DFT results

Task: estimate the PW91 result for TaNb2WC4 (space group Pmm2).
Answer: calculated band gap 0.00 eV